Simulation summary

formula & symmetry & case & functional & remark & result \\
\hline
zinc-blende CdTe & F-43m & Cr on Cd's site, net spin 4 μB at charge 0 and 5 μB at charge -1 & DD-r²SCAN & the carrier changes its orbital on the way; such barriers missed their lab check, and real ones can be far lower & classical electron-capture energy barrier from the crossing of the configuration-coordinate curves, initial charge 0 0.04 eV; Marcus-theory energy barrier to electron capture, initial charge 0 0.05 eV; activation barrier for capture of a hole at charge -1, Marcus model 2.44 eV \\
reaction Ni(iPr-dad)2(g) + 24 N2O(g) → Ni(s) + 12 CO2(g) + 4 HCN(g) + 14 H2(g) + 24 N2(g) & - & iPr-dad: 1,4-diisopropyl-1,4-diazabutadiene & rev-vdW-DF2 & this method missed its lab check, putting depositions too far uphill & reaction energy (electronic) -43.96 eV; free energy of reaction, ΔG$_{r}$, at 200 °C and a partial pressure of 1 bar for each gas -67.63 eV; free energy of reaction, ΔG$_{r}$, at 300 °C and a partial pressure of 1 bar for each gas -71.70 eV; free energy of reaction, ΔG$_{r}$, at 400 °C and a partial pressure of 1 bar for each gas -75.84 eV \\
Hf + Tl system (two neutral atoms in free space) & - & lowest-lying state found, classical elastic scattering, repulsive part of the interaction, vs. relative kinetic energy & scalar-relativistic PBE0 & not checked against measurements & momentum-transport cross section for collisions at 100 eV 5.82 Å²; momentum-transport cross section for collisions at 300 eV 3.78 Å²; momentum-transport cross section for collisions at 1000 eV 2.24 Å²; momentum-transport cross section for collisions at 3000 eV 1.31 Å² \\
Ga adatom on Ta(110) & - & - & DFT-PBEsol & the same calculation in r2SCAN+rVV10 missed its lab check on metal adatoms & adsorption energy referenced to the isolated gas-phase atom (negative if bound) -3.625 eV \\